Calculated properties

crystal & symmetry & system & method & remark & result \\
\hline
Magnéli phase V₉O₁₇ & - & biaxial ε∥ = +1.5%, (001) plane & DFT-r2SCAN & doubtful: the cells may differ in a second way, such as a distortion that only some of them made, so their differences needn't come from the stated change & nearest-neighbor distance averaged over all atoms 1.855 angstrom; minimum first-shell coordination distance d_min of O 1.736 angstrom; largest O–ligand distance in the first coordination shell 2.139 angstrom \\
orthorhombic intermetallic Pt₅Ga₃ & Pbam & -3% strain along [001], no Poisson relaxation & DFT-r2SCAN & - & nearest-neighbor distance averaged over all atoms 2.559 angstrom; minimum first-shell coordination distance d_min of Ga 2.531 angstrom; largest Ga–ligand distance in the first coordination shell 3.046 angstrom \\
tetragonal intermetallic Pd₅SnPb & P4/mmm & +1% strain along [001], no Poisson relaxation & DFT-r2SCAN & - & nearest-neighbor distance averaged over all atoms 2.794 angstrom; minimum first-shell coordination distance d_min of Pb 2.788 angstrom; largest Pb–ligand distance in the first coordination shell 2.788 angstrom \\
rhombohedral CuGeSe₂ & R-3m & with the lattice vectors of SnGeSe₂ & DFT-r2SCAN & - & nearest-neighbor distance averaged over all atoms 2.593 angstrom; ⟨d⟩ from the Cu site to its 6 NNs 2.446 angstrom \\
tetragonal intermetallic Mn₃Rh & P-4m2 & +1.8% [001]/[110] shear strain & DFT-PBEsol & - & nearest-neighbor distance averaged over all atoms 2.515 angstrom; minimum first-shell coordination distance d_min of Mn 2.513 angstrom; largest Mn–ligand distance in the first coordination shell 2.613 angstrom \\
tetragonal silver sodium indium telluride AgNaIn₂Te₄ & I-4 & with the lattice vectors of AgCuIn₂Te₄ & DFT-r2SCAN & - & nearest-neighbor distance averaged over all atoms 2.730 angstrom; ⟨d⟩ from the Na site to its 4 NNs 2.826 angstrom \\
rhombohedral NiCo₃Ge₃Si & R3 & -2.4% biaxial (10-10) strain at constant perpendicular cell length & DFT-r2SCAN & - & nearest-neighbor distance averaged over all atoms 2.321 angstrom; minimum first-shell coordination distance d_min of Ge 2.330 angstrom; largest Ge–ligand distance in the first coordination shell 2.843 angstrom \\
tetragonal yttrium nickel tin germanide Y₂Ni₃SnGe₄ & P-4m2 & with the lattice vectors of Y₂Ni₃AlGe₄ & DFT-r2SCAN & - & nearest-neighbor distance averaged over all atoms 2.486 angstrom; ⟨d⟩ from the Sn site to its 8 NNs 2.712 angstrom \\
delta-Al₃Ni₂ & - & +1.5% [1-100]/[11-20] shear strain & DFT-r2SCAN & - & nearest-neighbor distance averaged over all atoms 2.412 angstrom; minimum first-shell coordination distance d_min of Ni 2.406 angstrom; largest Ni–ligand distance in the first coordination shell 2.731 angstrom \\
orthorhombic intermetallic Sc₃Hf₂TaCo₆ & Cmmm & with the lattice vectors of Sc₃Hf₂TaIr₆ & DFT-r2SCAN & - & nearest-neighbor distance averaged over all atoms 2.730 angstrom; ⟨d⟩ from the Co site to its 12 NNs 2.903 angstrom \\
Pd2CrTe4 & C2/m & spins 90° spiral & DFT-PBEsol & - & nearest-neighbor distance averaged over all atoms 2.677 angstrom \\
trigonal VNb₂S₃Se₃ & P3m1 & with the lattice vectors of TaNb₂S₃Se₃ & r²SCAN+D3(BJ) & - & nearest-neighbor distance averaged over all atoms 2.484 angstrom; ⟨d⟩ from the V site to its 6 NNs 2.447 angstrom \\
LaLuAu2O6 & R32 & on the lattice of LaLuCu2O6 & DFT-r2SCAN & - & nearest-neighbor distance averaged over all atoms 2.022 angstrom; ⟨d⟩ from the Au site to its 6 NNs 1.995 angstrom \\
tetragonal strontium cobalt hydride Sr₂CoH₅ & I4mm & with the lattice vectors of Sr₂IrH₅ & DFT-r2SCAN & - & nearest-neighbor distance averaged over all atoms 1.857 angstrom; ⟨d⟩ from the Co site to its 5 NNs 1.588 angstrom \\
cubic SrNbO₃ & - & +2% biaxial (001) strain at constant perpendicular cell length & DFT-r2SCAN & - & nearest-neighbor distance averaged over all atoms 2.209 angstrom; minimum first-shell coordination distance d_min of O 2.019 angstrom; largest O–ligand distance in the first coordination shell 2.060 angstrom \\
tetragonal Na₂MgSiS₄ & I-42m & with the lattice vectors of Na₂MgGeS₄ & DFT-PBEsol & - & nearest-neighbor distance averaged over all atoms 2.397 angstrom; ⟨d⟩ from the Si site to its 4 NNs 2.150 angstrom \\
tetragonal intermetallic VCuAl & P4/nmm & -1.5% biaxial (100) strain at constant perpendicular cell length & DFT-r2SCAN & - & nearest-neighbor distance averaged over all atoms 2.485 angstrom; minimum first-shell coordination distance d_min of Al 2.516 angstrom; largest Al–ligand distance in the first coordination shell 3.068 angstrom \\
h-BN & - & -3.6% strain along [1-100], no Poisson relaxation & r²SCAN+rVV10 & - & nearest-neighbor distance averaged over all atoms 1.405 angstrom; minimum first-shell coordination distance d_min of N 1.405 angstrom; largest N–ligand distance in the first coordination shell 1.425 angstrom \\
triclinic CuAgP₂O₄ & P1 & with the lattice vectors of CuAgAs₂O₄ & DFT-r2SCAN & - & nearest-neighbor distance averaged over all atoms 1.664 angstrom; ⟨d⟩ from the P site to its 3 NNs 1.598 angstrom \\
cubic lithium lutetium rhodium antimonide LiLuRhSb & F-43m & with the lattice vectors of LiScRhSb & DFT-r2SCAN & - & nearest-neighbor distance averaged over all atoms 2.774 angstrom; ⟨d⟩ from the Lu site to its 8 NNs 2.774 angstrom \\
Pd2CuAl & P4/mmm & on the lattice of Pd2CuIn & DFT-r2SCAN & - & nearest-neighbor distance averaged over all atoms 2.746 angstrom; ⟨d⟩ from the Al site to its 12 NNs 2.788 angstrom \\
KNbO3 & P4mm & +3.6% shear strain between [110] and [001] & DFT-HSE06 & - & nearest-neighbor distance averaged over all atoms 2.044 angstrom; minimum first-shell coordination distance d_min of O 1.826 angstrom; largest O–ligand distance in the first coordination shell 2.071 angstrom \\
triclinic copper silver lead telluride Cu₃AgPb₂Te₆ & P1 & +3% strain along [001], no Poisson relaxation & DFT-r2SCAN & - & nearest-neighbor distance averaged over all atoms 2.665 angstrom; minimum first-shell coordination distance d_min of Te 2.561 angstrom; largest Te–ligand distance in the first coordination shell 3.036 angstrom \\
monoclinic intermetallic Ca₂CoNi₃ & C2/m & +3.6% strain along [010], no Poisson relaxation & DFT-PBEsol & - & nearest-neighbor distance averaged over all atoms 2.622 angstrom; minimum first-shell coordination distance d_min of Co 2.472 angstrom; largest Co–ligand distance in the first coordination shell 2.507 angstrom \\
orthorhombic beryllium chloride BeCl₂ & Ibam & with the lattice vectors of BeBr₂ & r²SCAN+D3(BJ) & - & nearest-neighbor distance averaged over all atoms 2.056 angstrom; ⟨d⟩ from the Cl site to its 2 NNs 2.056 angstrom \\
orthorhombic potassium sulfide K₂S₃ & Cmc2₁ & +2.4% strain along [100], no Poisson relaxation & DFT-PBEsol & - & nearest-neighbor distance averaged over all atoms 2.510 angstrom; minimum first-shell coordination distance d_min of K 3.094 angstrom; largest K–ligand distance in the first coordination shell 3.586 angstrom \\
tetragonal Ga₃Al₂P₂Sb₃ & I-4m2 & +4.5% [110]/[001] shear strain & DFT-HSE06 & - & nearest-neighbor distance averaged over all atoms 2.492 angstrom; minimum first-shell coordination distance d_min of Al 2.418 angstrom; largest Al–ligand distance in the first coordination shell 2.642 angstrom \\
HfSnTeS₃ & - & nanosheet & DFT-r2SCAN & - & nearest-neighbor distance averaged over all atoms 2.582 angstrom; vertical distance between the top and bottom atoms 3.361 angstrom; unit-cell edge length a 3.688 angstrom; b 6.631 angstrom; ⟨d⟩ from the Hf site to its 4 NNs 2.517 angstrom \\
pyrochlore Sc₂Si₂O₇ & - & +2.25% [001]/[110] shear strain & DFT-r2SCAN & - & nearest-neighbor distance averaged over all atoms 1.838 angstrom; minimum first-shell coordination distance d_min of O 1.761 angstrom; largest O–ligand distance in the first coordination shell 2.020 angstrom \\
cubic intermetallic TiCu₅ & F-43m & +1.5% strain along [110], no Poisson relaxation & DFT-r2SCAN & - & nearest-neighbor distance averaged over all atoms 2.501 angstrom; minimum first-shell coordination distance d_min of Ti 2.778 angstrom; largest Ti–ligand distance in the first coordination shell 2.930 angstrom \\
cubic intermetallic W₆NiGa & Pm-3 & +3.6% biaxial (110) strain at constant perpendicular cell length & DFT-r2SCAN & - & nearest-neighbor distance averaged over all atoms 2.589 angstrom; minimum first-shell coordination distance d_min of W 2.507 angstrom; largest W–ligand distance in the first coordination shell 3.142 angstrom \\
monoclinic PbBi₂Te₂Se₂ & P2/m & +3% strain along [100], no Poisson relaxation & r²SCAN+rVV10 & - & nearest-neighbor distance averaged over all atoms 3.025 angstrom; minimum first-shell coordination distance d_min of Se 2.886 angstrom; largest Se–ligand distance in the first coordination shell 3.280 angstrom \\